First-principles data

| Formula | Space group | Functional | Largest lasting moment of a d shell in the paramagnet [μB] | Largest instantaneous moment of a d shell [μB] |
|---|---|---|---|---|
| Rb2MoOCl5 | I4mm, tetragonal | PBEsol+DMFT | 0.934 | 1.734 |